Computed values

SbAs3Se6 in P2_1/m, No. 11, +0.8% uniaxial strain along [100] by rev-vdW-DF2 → hole mass (harmonic mean over directions) 0.521 m_e, energy relative to the unstrained cell 0.161 meV/atom, uniaxial stress, positive in tension 0.273 GPa
SiN2 in Pa-3, +2.4% uniaxial strain along [001] by r2SCAN+rVV10 → hole mass (harmonic mean over directions) 0.699 m_e
CdBe4S3Te2 in Imm2, +2.25% shear strain between [001] and [100] by LAK → hole mass (harmonic mean over directions) 0.453 m_e
SrSnZr2O6 in R3, No. 146 by LAK → hole mass (harmonic mean over directions) 1.180 m_e
Mn2GeI6 in C2/m, No. 12 by r2SCAN → hole mass (harmonic mean over directions) 0.785 m_e, largest spin moment on one atom 4.470 μB
CB4Cl6O in R3m, No. 160 by r2SCAN+rVV10 (remark: doubtful) → hole mass (harmonic mean over directions) 5.842 m_e
fcc krypton by mTASK (remark: doubtful) → hole mass (harmonic mean over directions) 2.705 m_e
B7N4P3 in I-4m2, No. 119 by PBEsol (remark: doubtful) → hole mass (harmonic mean over directions) 0.312 m_e
1:2 ordered perovskite barium magnesium tantalate, at 3 GPa by HLE17 (remark: doubtful) → hole mass (harmonic mean over directions) 1.538 m_e
ordered Rb0.5Li0.5HBrCl in C2, No. 5, -2.4% uniaxial strain along [010] by PBEsol → hole mass (harmonic mean over directions) 1.517 m_e
Al3PAsSb in P3m1, No. 156 by PBEsol+D3(BJ) → hole mass (harmonic mean over directions) 0.254 m_e
ordered CsTa0.25Nb0.75N2 in P-4, No. 81 by PBEsol → hole mass (harmonic mean over directions) 0.612 m_e
C2H18CdN2O12S2 in P-1, No. 2, at 1.5 GPa by LDA → hole mass (harmonic mean over directions) 3.871 m_e
Ga6PAs5 in R3, No. 146 by WC → hole mass (harmonic mean over directions) 0.113 m_e
LaAuO2 in Pnnm, No. 58 by mBJ (remark: doubtful) → hole mass (harmonic mean over directions) 1.274 m_e
ZnCdHg4Se2Te4 in C2 by r2SCAN+rVV10 → hole mass (harmonic mean over directions) 0.656 m_e
ordered Ba0.25Ca0.75S in Cmmm, No. 65 by BEEF-vdW → hole mass (harmonic mean over directions) 0.611 m_e
CSe2 in Pa-3 by LDA → hole mass (harmonic mean over directions) 0.860 m_e
ilmenite-type zinc metasilicate in R-3, No. 148, -1% biaxial strain in the (10-10) plane by PBEsol+D3 (remark: doubtful) → hole mass (harmonic mean over directions) 1.892 m_e
RaPdCl6 in R-3m, No. 166 by r2SCAN → hole mass (harmonic mean over directions) 1.587 m_e, shear modulus (Hill average) 11.56 GPa, Young's modulus (Hill average) 30.20 GPa, elastic constant C11 32.73 GPa, elastic constant C12 17.44 GPa
MgZn3Se4 in P-43m, on the lattice of MgZn3Po4 by r2SCAN → hole mass (harmonic mean over directions) 0.264 m_e, elastic constant C11 29.13 GPa, elastic constant C12 -3.07 GPa, elastic constant C44 -19.23 GPa
RbB3S5 in P1 by BLYP+D3(BJ) (remark: doubtful) → hole mass (harmonic mean over directions) 2.714 m_e
C10H12O8 in P-1, No. 2, at 1 GPa by r2SCAN+D3(BJ) (remark: doubtful) → hole mass (harmonic mean over directions) 4.799 m_e
C14H4S12 in P-1, No. 2 by rVV10 (remark: doubtful) → hole mass (harmonic mean over directions) 1.409 m_e